DFT results

Q: What does PET-OMAD-S (machine-learned potential) give for monoclinic Zr2Ti2N3 (#12)?
A: The formation energy from the elements is -1.8 eV per atom.

Task: estimate the r2SCAN result for monoclinic TiMo3Ge7Si (#6).
Answer: density of states within about 0.4 eV of the Fermi energy 0.385 states/eV per atom

Task: estimate the r2SCAN+SOC result for orthorhombic PdAg5(100) surface (#65) (d_slab = 4.0 Å).
Answer: calculated band gap E_g 0.0 eV

Q: What does r2SCAN+rVV10 give for Co on the P site (CoP) (site 2 of 2) in orthorhombic CdP2 (#33) (on 1 of 16 sublattice sites)?
A: The calculated largest eigenvalue gap in the neighborhood of the Fermi level is 0.382 eV and the calculated HOMO-LUMO energy gap ΔE_HL is 0.382 eV.
Experiment gives undoped CdP2 (phase not stated) a band gap of 2.02 eV.

Task: estimate the HSE06 result for orthorhombic Ti5WRu6 (#71).
Answer: calculated band gap E_g 0.0 eV

Q: What does GAM give for a neutral Sr-site vacancy (v_Sr) (site 2 of 2) in orthorhombic Sr3VN3 (#63) (supercell of 28 atoms)?
A: The total spin magnetic moment of the cell is 2 μB and the maximum local spin moment is 0.611 μB.

Task: estimate the PBEsol result for cubic ScTaRuIr (#216).
Answer: density of states within about 0.4 eV of the Fermi energy 0.819 states/eV per atom

Q: What does AM05 give for tetragonal MnAg3Se4(100) surface (#121) (d_slab = 11.7 Å)?
A: The density of states within about 0.2 eV of the Fermi energy is 0.460 states/eV per atom, the spin polarization near the Fermi level is 51.55 % and the maximum local spin moment is 3.240 μB.

Task: estimate the r2SCAN result for Al on the Zn site (AlZn) in monoclinic LaZnC (#12) (on 1 of 8 sublattice sites).
Answer: substitution energy E_sub -0.2 eV

Task: estimate the r2SCAN result for orthorhombic Y3GeC(100) surface (#63) (d_slab = 5.5 Å).
Answer: density of states within about 0.4 eV of the Fermi energy 0.636 states/eV per atom

Task: estimate the MACE-MPA-0 (machine-learned potential) result for trigonal CoAu3Al6 (#156).
Answer: formation energy from the elements -0.4 eV per atom

Q: What does rVV10 give for a sheet of W2S3Te (C2/m) (1 layer) (remark: doubtful)?
A: The ionization potential is 5.9 eV.

Task: estimate the rVV10 result for a neutral Hf-site vacancy (VHf) (next to 2 S and 4 Se) in triclinic ordered HfS0.25SeTe0.75 (#1) (24-atom host supercell, chemical potentials taken from the elemental phases) (remark: doubtful: it relaxed to a cell whose proportions differ from the given one's by over 8%).
Answer: defect formation energy 5.9 eV

Task: estimate the TASK result for tetragonal Ta2WMn(110) surface (#123) (d_slab = 4.4 Å) (remark: doubtful).
Answer: vacuum work function 4.3 eV

Task: estimate the PBEsol result for W on the Sc site (WSc) (6-fold site) in cubic Sc2Ir (#227) (on 1 of 16 sublattice sites).
Answer: substitution energy E_sub 1.1 eV

Task: estimate the PBEsol result for tetragonal Y3PdAg2 (#123).
Answer: elastic modulus C33 116.0 GPa, elastic modulus C44 34.94 GPa, VRH Poisson's ratio 0.335, longitudinal acoustic velocity (polycrystalline average) 4.110 km/s, shear sound speed (polycrystalline) 2.047 km/s and θ_D from the mean sound velocity 243.2 K

Q: What does r2SCAN+D3(BJ)-ATM give for monoclinic CuGe2P3(010) surface (#9) (d_slab = 17.0 Å)?
A: The surface energy per unit area is 1.1 J m⁻².

Q: What does PBEsol give for a neutral Ag-site vacancy (VAg) (site 3 of 6) in tetragonal Ag15In4Bi (#123) (40-atom host supercell, chemical potentials taken from the elemental phases)?
A: The defect formation energy is 0.7 eV.

Q: What does PBEsol give for monoclinic CaLa2Ni4Ga2 (#12)?
A: The La–neighbour distance averaged over the 11 closest atoms is 3.111 Å.

Task: estimate the r2SCAN result for a neutral Re-site vacancy (VRe) in cubic Rb2ReBr6 (#225) (supercell of 36 atoms) (remark: not the ground state; doubtful).
Answer: total spin magnetic moment of the cell 5 μB

Q: What does HSE06 give for orthorhombic Nb2Mo2O9N (#74) (widely separated impurity pair)?
A: The density of states within about 0.4 eV of the Fermi energy is 0.111 states/eV per atom.

Task: estimate the r2SCAN result for tetragonal RuIr6Ni (#123).
Answer: length of lattice vector a 3.797 Å and lattice parameter c 7.616 Å

Q: What does r2SCAN give for tetragonal Ta3Mo4Cr(110) surface (#123) (d_slab = 11.1 Å)?
A: The surface energy per unit area is 2.9 J m⁻².

Task: estimate the HSE06 result for a neutral vanadium-site vacancy (v_V) (site 3 of 3) in tetragonal V3Ta2NbC6 (#99) (supercell of 48 atoms).
Answer: density of states within about 0.4 eV of the Fermi energy 0.308 states/eV per atom

Q: What does BEEF-vdW give for monoclinic Hf2N2O(010) surface (#11) (d_slab = 6.8 Å)?
A: The electron affinity is 2.7 eV.

Task: estimate the HSE06 result for Cu on the Ag site (CuAg) (6-fold site) in orthorhombic Ag2S (#63) (on 1 of 16 sublattice sites) (remark: doubtful: it relaxed to a cell whose proportions differ from the given one's by over 8%).
Answer: calculated largest eigenvalue gap in the neighborhood of the Fermi level 1.873 eV and calculated HOMO-LUMO energy gap ΔE_HL 1.873 eV
Measurements on undoped Ag2S (α) find a band gap of 0.9 eV (bulk, approximate).

Q: What does PBEsol give for Al5P2AsSb2 (R3m)?
A: The θ_D from the mean sound velocity is 364.0 K.

Task: estimate the PBEsol+DMFT result for monoclinic CuCrGeS4 (#12).
Answer: largest screened d-shell local moment in the paramagnetic phase 3.066 μB and highest instantaneous on-site magnetic moment of the d electrons 3.295 μB

Q: What does PBEsol give for a neutral Fe antisite on the P site (FeP) (9-fold site) in hexagonal ZrFe6P4 (#187) (33-atom host supercell, chemical potentials taken from the elemental phases)?
A: The defect formation energy is 3.7 eV.

Task: estimate the PBEsol result for a (110) film of Cs2Rh2NiS4 (about 8 Å thick (on the ordered crystal's own axes), with Te for the outermost S).
Answer: calculated band gap E_g 0.0 eV

Task: estimate the PBEsol result for vanadium on the Pd site (next to 5 Pd and 5 Ti) in tetragonal Ti3Pd5 (#123) (on 1 of 20 sublattice sites).
Answer: substitution energy E_sub 1.8 eV

Task: estimate the r2SCAN result for Sr on the Rb site (SrRb) in rhombohedral Cs2RbK2CuSb2 (#166) (on 1 of 4 sublattice sites).
Answer: total spin magnetic moment of the cell 0.998 μB and maximum local spin moment 0.065 μB